DFT results

formula & space group & case & method & remark & result \\
\hline
clean TiN(100) & - & Ru atom (in C5H5Ru; bonded to 5 C, and to N of the surface) of the adsorbed product of the step RuCp2 → Ru(C5H5)* + C5H5*, θ = 0.86 nm⁻² & PBEsol ΔSCF on r²SCAN+rVV10 geometries & its lab check passed, but had no case like this; its calibration, in a metal, may not carry over; the product may have lower forms; less sure for a transition metal in a compound & core-level Ru 3d5/2 binding energy (from the Fermi level, calibrated to one measured line) 279.50 eV \\
3C-SiC & F-43m & interstitial H next to interstitial H, in its lowest form at each charge & HSE06 hybrid DFT & not checked against measurements & change in formation energy at a hydrostatic volume change of -1.5% (charge 0) 178 meV; change in formation energy at a hydrostatic volume change of +1.5% (charge 0) -179 meV; change in formation energy at -2% biaxial strain in the (001) plane in the most favourable orientation (charge 0) 270 meV; change in formation energy at +2% biaxial strain in the (001) plane in the most favourable orientation (charge 0) -332 meV; change in formation energy at -1% strain under uniaxial stress along [110] in the most favourable orientation (charge 0) 47 meV; change in formation energy at +1% strain under uniaxial stress along [110] in the most favourable orientation (charge 0) -133 meV \\